DFT results

formula & space group & system & functional & remark & result & lab value \\
\hline
a free-standing (001) film of 10 cation layers cut from α-PbO2-type (Pbcn) TiO2 & - & indexed on a 4.5 × 5.5 × 4.9 Å cell, bare & one-shot HSE06 on r2SCAN+rVV10 orbitals and geometries & not checked against measurements & surface energy γ (mean of both faces) 1.17 J m-2 & - \\
a free-standing (011) film of 8 cation layers cut from polar orthorhombic (Pca21) HfO2 & - & polar axis c, in-plane lattice relaxed, with areas as cut, with 1 × (OH⁻ added on the positive face and H⁺ added on the negative face) per 37 Å² cell & LDA on r2SCAN+rVV10 geometries & not checked against measurements & surface energy γ (mean of both faces, relative to the crystal and free H2O at 0 K) 1.24 J m-2; energy measured from the monoclinic (P21/c) bulk and a reservoir of free H$_{2}$O at 0 K 406.9 meV per cation; relative energy of the parent bulk polymorph, referenced to bulk monoclinic P21/c 48.6 meV per cation & - \\
unsupported ultrathin film of alpha-phase Al$_{2}$O$_{3}$ (corundum, R$\bar{3}$c) consisting of 8 cation layers parallel to (01$\bar{1}$2) & - & H$_{2}$O adsorbed on both surfaces at 3 per 24 Å² each, indexed to lattice parameters 4.8, 4.8 and 13.0 Å & r2SCAN on r2SCAN+rVV10 geometries & the same calculation in r2SCAN+rVV10 missed its lab check & surface energy γ (mean of both faces, relative to the crystal and free H2O at 0 K) -0.64 J m-2; [E(slab + n H$_{2}$O) − E(bare slab) − n E(H$_{2}$O)]/n -1.309 eV & - \\
a free-standing (001) film of 5 cation layers cut from antipolar orthorhombic (Pbca) ZrO2 & - & indexed on a 10.1 × 5.3 × 5.1 Å cell, bare & r2SCAN+rVV10 & not checked against measurements & surface energy γ (mean of both faces) 2.02 J m-2; energy measured from that of the bulk P21/c monoclinic structure 690.6 meV per cation; relative energy of the parent bulk polymorph, referenced to bulk monoclinic P21/c 21.0 meV per cation; absolute value of the vacuum-level discontinuity across the film 0.00 eV & - \\
polar o-phase (Pca21) Hf$_{0.5}$Zr$_{0.5}$O$_{2}$ (111) film with 3 layers of metal ions and vacuum on both sides & - & [001] polar axis, Hf and Zr on alternating atomic planes, adsorption of 4 H$_{2}$O per face plus transfer of 1 H⁺ from the positive to the negative face in each 45 Å² cell & one-shot HSE06 on r2SCAN+rVV10 orbitals and geometries & not checked against measurements & surface energy γ (mean of both faces, relative to the crystal and free H2O at 0 K) -0.19 J m-2; energy measured from the monoclinic (P21/c) bulk and a reservoir of free H$_{2}$O at 0 K -22.4 meV per cation; relative energy of the parent bulk polymorph, referenced to bulk monoclinic P21/c 66.1 meV per cation; total adsorption energy E$_{ads}$ of H$_{2}$O per cell, referenced to the clean film (negative = exothermic) -8.072 eV & - \\
Ta & Im-3m & (320) surface, unreconstructed, vicinal to (110) & r2SCAN+rVV10 on rescaled PBEsol geometries & not checked against measurements & surface energy γ 2.94 J m-2 & Ta (Im-3m): mean surface energy = 2.5 J/m² (solid-vapor, at the melting point) \\
Rh2Si & Pnma & (102) surface, outer planes as cut: Rh/Rh/Rh/Rh at depths of 0.0/0.4/0.6/0.7 Å, axes: 5.5 × 3.9 × 7.4 Å & optB88-vdW//rev-vdW-DF2 & not checked against measurements & surface energy γ (at mid-range chemical potentials) 2.72 J m-2 & - \\
freestanding (100)-oriented film of rocksalt GaN (Fm-3m, 6 cation layers thick) & - & zero adsorbate coverage & LDA on r2SCAN+rVV10 geometries & not checked against measurements & surface energy γ (mean of both faces) 1.25 J m-2; relative energy (bulk P63mc wurtzite taken as zero) 1104.1 meV per cation; energy of the crystal that it was cut from relative to the bulk wurtzite (P63mc) phase 872.5 meV per cation; absolute value of the vacuum-level discontinuity across the film 0.00 eV & - \\
NiSi & Pnma & (110) surface, outer planes as cut: Ni2/Si/Si/Ni at depths of 0.0/0.5/0.9/1.4 Å, axes: 5.2 × 3.4 × 5.6 Å & r2SCAN+rVV10//rev-vdW-DF2 & not checked against measurements & surface energy γ (at mid-range chemical potentials) 2.57 J m-2 & - \\
TiN (601) & Fm$\bar{3}$m & stepped surface with (100) terraces, unreconstructed & RPBE on rescaled PBEsol geometries & not checked against measurements & surface energy γ 1.25 J m-2 & - \\
isolated slab of 4 cation layers cleaved from bulk rutile GeO$_{2}$ (P42/mnm) along the (110) plane & - & 2×1 slab model with a 36 Å² cross section, 4 H$_{2}$O added to each of its two faces & PBEsol on r2SCAN+rVV10 geometries & the same calculation in r2SCAN+rVV10 missed its lab check & surface energy γ (mean of both faces, relative to the crystal and free H2O at 0 K) -0.91 J m-2; [E(slab + n H$_{2}$O) − E(bare slab) − n E(H$_{2}$O)]/n -1.067 eV & - \\